Computed values

1. an intermediate of the gas-phase ligand exchange WOF4 + AlI3 → WOF3I + AlFI2, singlet, with both the old and the new bonds, off the path: ωB97X-D3(BJ) Al-F bond distance (bond that forms during the reaction) 1.83 Å, MBO of the Al–F bond that forms in the reaction 0.57